Computed values

- TiCu2Au2S4 in I-42m, #121: hybrid DFT (HSE06) formation energy -0.54 eV per atom
- Sn2CuBaGe in I4mm, #107: TM formation energy -0.47 eV per atom
- BaZnSi in P63/mmc: MS-PBEl formation energy -0.35 eV per atom
- ordered MgSe0.5Te0.5 in R-3m, #166: optB88-vdW formation energy -1.13 eV per atom
- Rh3CuAl4 in P4/mmm: WC formation energy -0.86 eV per atom
- TaTiCSe2 in P3m1, #156: rVV10 formation energy -0.83 eV per atom
- anti-B-sesquioxide-type Mg3N2 in C2/m: DFT (r2SCAN) formation energy -0.83 eV per atom [experiment: Mg3N2 (Ia-3): formation enthalpy = -110.24 kcal/mol (298.15 K)]
- ordered TaNbVAs0.5P2.5 in Cm, #8: hybrid DFT (HSE06) (remark: doubtful: it includes the strain energy of another functional's geometry) formation energy -0.99 eV per atom
- InAgZn2Te4 in I-42m, #121: hybrid DFT (HSE06) formation energy -0.51 eV per atom
- Ga5NiLa in P4/mmm, #123: DFT (LDA) formation energy -0.47 eV per atom
- TiIrGe in P-6m2: DFT (PBEsol) formation energy -0.75 eV per atom
- AuAgNa6O2 in P-6m2, #187: DFT (PBEsol) formation energy -0.56 eV per atom
- ordered FeAl1.5Ga0.5 in C2, #5: hybrid DFT (HSE06) formation energy 0.14 eV per atom
- CsK2InCl6 in R3: AM05 (remark: doubtful: it includes the strain energy of another functional's geometry) formation energy -1.63 eV per atom
- TlKS in P21/m, #11: DFT (LDA) formation energy -0.81 eV per atom
- Nb3Mo3Al2 in Pmm2: DFT (PBEsol) formation energy -0.22 eV per atom